Calculations on Ti4IrRh3As4 [P-43m, No. 215] with r2SCAN yield an E_form of -1.01 eV atom⁻¹.
With r2SCAN-L, we obtain for ordered Sn0.1875Si0.8125 [R3m, No. 160] (remark: doubtful: it includes the strain energy of another functional's geometry) an E_form of 0.12 eV atom⁻¹.
Calculations on VCu3 [P63/mmc, No. 194] with HSE06 (remark: not the ground state) yield an E_form of 0.07 eV atom⁻¹.
With r2SCAN, we obtain for ordered Ta0.375Nb0.625N [P-6m2, No. 187] (P-6m2-ordered, unlike-pair fraction 6%) an E_form of -1.37 eV atom⁻¹.
With PET-OMAD-S (machine-learned potential), we obtain for Cu2HgPbS3Se [Cm, No. 8] an E_form of -0.22 eV atom⁻¹.
Calculations on LiSmSe2 [R-3m, No. 166] with PBEsol yield an E_form of -1.55 eV atom⁻¹.
Calculations on CdCeCu2 [P63/mmc, No. 194] with MACE-MPA-0 (machine-learned potential) yield an E_form of -0.14 eV atom⁻¹.
Calculations on BaHfP2O8 [P-3m1, No. 164] with r2SCAN yield an E_form of -3.17 eV atom⁻¹.
With r2SCAN, we obtain for TiPt3Li2 [Cmmm, No. 65] an E_form of -0.82 eV atom⁻¹.
Calculations on Ir5Al6 [Immm, No. 71] with PBEsol yield an E_form of -0.87 eV atom⁻¹.
With rev-vdW-DF2, we obtain for PdHBr6 [C2/m, No. 12] an E_form of -0.33 eV atom⁻¹.
With HSE06, we obtain for Ru7Ge3Si [P-6m2, No. 187] (remark: doubtful) an E_form of -0.15 eV atom⁻¹.
With r2SCAN, we obtain for KBaMo6Se6 [P-6, No. 174] an E_form of -0.92 eV atom⁻¹.
Calculations on MnZnS2 [P3m1, No. 156] (FM spin arrangement) with LDA (remark: doubtful: it includes the strain energy of another functional's geometry) yield an E_form of -0.51 eV atom⁻¹.
With PBEsol+D3, we obtain for Ga2Se3S2 [Cm, No. 8] (remark: doubtful: it includes the strain energy of another functional's geometry) an E_form of -0.44 eV atom⁻¹.
With LDA, we obtain for Hf5Co4Ge [P4/mmm, No. 123] (remark: doubtful: it includes the strain energy of another functional's geometry) an E_form of -0.44 eV atom⁻¹.
With r2SCAN+SOC, we obtain for La6InSn2 [P-62m, No. 189] an E_form of -0.63 eV atom⁻¹.
With PBEsol, we obtain for Mn16PbGe [C2/m, No. 12] an E_form of 0.08 eV atom⁻¹.
With r2SCAN, we obtain for Ag6GeSO8 [I41/amd, No. 141] an E_form of -0.89 eV atom⁻¹.
With PBEsol, we obtain for SrCdCu2As2 [P-3m1, No. 164] an E_form of -0.40 eV atom⁻¹.
With r2SCAN, we obtain for CdSb2 [I4122, No. 98] an E_form of -0.06 eV atom⁻¹.
With PBEsol, we obtain for HfSTe [F-43m] an E_form of -1.16 eV atom⁻¹.
Calculations on Cs4TaSb3N8 [P-4, No. 81] with MACE-MPA-0 (machine-learned potential) yield an E_form of -0.05 eV atom⁻¹.
With PBEsol, we obtain for LaO3 [Cmcm] an E_form of -2.24 eV atom⁻¹.
Calculations on GaSc3N3As [P3m1, No. 156] with HSE06 (remark: doubtful: it includes the strain energy of another functional's geometry) yield an E_form of -1.12 eV atom⁻¹.
Calculations on TiBi [Pm-3m, No. 221] with RPA@r2SCAN yield an E_form of -0.04 eV atom⁻¹.
With r2SCAN+rVV10, we obtain for WMo2Te6 [C2/m] an E_form of -0.12 eV atom⁻¹.
With LAK, we obtain for Ta2NbVC3 [Cm, No. 8] (remark: doubtful: it includes the strain energy of another functional's geometry) an E_form of -0.62 eV atom⁻¹.
Calculations on Be3SeTe2 [Cc] with r2SCAN yield an E_form of -0.60 eV atom⁻¹.
With OFR2, we obtain for ordered Cs0.5Rb0.5LaO2 [P-6m2, No. 187] an E_form of -2.72 eV atom⁻¹.
Calculations on La3YAu4Si4 [C2/m] with r2SCAN yield an E_form of -0.93 eV atom⁻¹.
With PET-OMat-S (machine-learned potential), we obtain for Mn2Co3 [R-3m, No. 166] an E_form of 0.02 eV atom⁻¹.